DFT results

According to PET-MAD (a learned potential, unrelaxed), P_Ge at the a-Ti₀.₅₀(Si,Ge)0.50/Si₀.₅Ge₀.₅ contact (plane 5, site 3, 3 Ge + 1 Si neighbours, sample 9) has a segregation energy from the bulk of 0.0427 eV.
At the r2SCAN (VASP, relaxed, spin orbit: False) level, sample 2 of the Si/amorphous Ti₀.₆₂Si₀.₃₈ junction with Si replaced by Sn at site 11 of the film (neighbour shell of 6 Ti and 2 Si) shows a segregation energy from the bulk of 0.449 eV, a shift of the electron barrier of -0.00971 eV and a volume added by the dopant of 9.48 Å³.
According to HSE06+SOC, In for Si in plane 3 (site 2, with 2 Ge and 2 Si as neighbours) at a contact of amorphous Ti0.50(Si,Ge)0.50 on Si0.5Ge0.5, sample 9 has a segregation energy from the bulk of -0.892 eV and a shift of the electron barrier of 0.522 eV.
According to r2SCAN (VASP, relaxed), the Sb_Si defect coordinated to 2 Ti and 3 Si at site 4 in plane 2 of Si/a-Ti₀.₅₀Si₀.₅₀ junction sample 23 has a segregation energy from the bulk of -1.45 eV, a shift of the electron barrier of -0.222 eV and a volume added by the dopant of 8.14 Å³.
According to r2SCAN (VASP, relaxed), B_Ge at the a-Ti₀.₅₀(Si,Ge)0.50/Si₀.₅Ge₀.₅ contact (plane 4, site 3, 3 Ge + 1 Si neighbours, sample 3) has a segregation energy from the bulk of -0.189 eV, a shift of the electron barrier of 0.663 eV and a volume added by the dopant of -15.9 Å³.
At the r2SCAN (VASP, relaxed) level, Ga_Ge at the a-Ti₀.₅₀(Si,Ge)0.50/Si₀.₅Ge₀.₅ contact (plane 4, site 3, 1 Ge + 3 Si neighbours, sample 2) shows a segregation energy from the bulk of -0.391 eV, a shift of the electron barrier of 0.565 eV and a volume added by the dopant of -4.47 Å³.
According to PET-MAD (a learned potential, unrelaxed), the B-doped a-Ti₀.₅₀Si₀.₅₀/Si contact (sample 2, dopant on Si site 1 in plane 5, with 4 Si neighbors) has a segregation energy from the bulk of -0.0989 eV.
According to HSE06+SOC, the As-for-Si substitution in layer 5 of a-Ti₀.₅₀(Si,Ge)0.50/Si₀.₅Ge₀.₅ interface sample 4 (site 1, NN: 1 Ge + 3 Si) has a segregation energy from the bulk of -0.433 eV and a shift of the electron barrier of -0.736 eV.
At the HSE06+SOC level, the In_Si defect coordinated to 1 Ti and 4 Si at site 4 in plane 2 of Si/a-Ti₀.₅₀Si₀.₅₀ junction sample 19 shows a segregation energy from the bulk of -1.27 eV and a shift of the electron barrier of 0.345 eV.
According to r2SCAN (our DFT code, unrelaxed), the Se-doped a-Ti₀.₅₀Si₀.₅₀/Si contact (sample 21, dopant on Si site 1 in plane 2, with 4 Si neighbors) has a segregation energy from the bulk of -1.13 eV and a shift of the electron barrier of -0.721 eV.